First-principles data

| Compound | Space group | Theory | Result |
|---|---|---|---|
| orthorhombic AgBi2Pd8 | Immm | DFT-r2SCAN | electrons per atom (filled shells, Pd 4d) 9.4; band centre from the Fermi level (filled shells, Pd 4d) -2.51 eV; electrons per atom (filled shells, Ag 4d) 9.8; band centre from the Fermi level (filled shells, Ag 4d) -4.24 eV; electrons per atom (filled shells, Bi 6s) 1.7; band centre from the Fermi level (filled shells, Bi 6s) -11.47 eV |
| monoclinic C8H20Br2CoN4O4 | P2_1/c | r2SCAN+rVV10 | electrons per atom (filled shells, N 2p) 3.3; band centre from the valence band top (filled shells, N 2p) -5.33 eV; electrons per atom (filled shells, H 1s) 0.6; band centre from the valence band top (filled shells, H 1s) -5.70 eV; electrons per atom (filled shells, Co 3d) 7.3; band centre from the valence band top (filled shells, Co 3d) -1.77 eV |
| triclinic C30H10Eu4O26 | P-1 | r2SCAN+rVV10 | electrons per atom (filled shells, Eu 5d) 1.1; band centre from the valence band top (filled shells, Eu 5d) -4.28 eV; electrons per atom (filled shells, Eu 4f) 6.2; band centre from the valence band top (filled shells, Eu 4f) -1.14 eV; electrons per atom (filled shells, H 1s) 0.6; band centre from the valence band top (filled shells, H 1s) -5.86 eV |
| trigonal Cs2Ga2O7Sb2 | P-3m1 | DFT-r2SCAN | electrons per atom (filled shells, Cs 5p) 5.9; band centre from the valence band top (filled shells, Cs 5p) -6.54 eV; electrons per atom (filled shells, Ga 4s) 0.5; band centre from the valence band top (filled shells, Ga 4s) -5.44 eV; electrons per atom (filled shells, Ga 4p) 0.8; band centre from the valence band top (filled shells, Ga 4p) -3.07 eV |
| monoclinic Ga3Hf4N3Zr2 | C2/c | DFT-r2SCAN | electrons per atom (filled shells, Ga 4p) 2.2; band centre from the Fermi level (filled shells, Ga 4p) -2.75 eV; electrons per atom (filled shells, N 2p) 4.0; band centre from the Fermi level (filled shells, N 2p) -5.73 eV |
| monoclinic Ga2O8V3 | C2/c | r2SCAN+U | electrons per atom (filled shells, O 2p) 5.0; band centre from the valence band top (filled shells, O 2p) -4.50 eV |
| Zr2TiNi4As4 | Pm | DFT-r2SCAN | electrons per atom (filled shells, Zr 4d) 3.2; band centre from the Fermi level (filled shells, Zr 4d) -3.06 eV; electrons per atom (filled shells, Ti 3d) 3.0; band centre from the Fermi level (filled shells, Ti 3d) -2.33 eV; electrons per atom (filled shells, Ni 3d) 8.9; band centre from the Fermi level (filled shells, Ni 3d) -2.30 eV |
| tetragonal Pd9YZn2 | P4/mmm | DFT-r2SCAN | electrons per atom (filled shells, Y 4d) 2.0; band centre from the Fermi level (filled shells, Y 4d) -2.79 eV; electrons per atom (filled shells, Pd 4d) 9.4; band centre from the Fermi level (filled shells, Pd 4d) -2.56 eV; electrons per atom (filled shells, Zn 3d) 10; band centre from the Fermi level (filled shells, Zn 3d) -6.90 eV |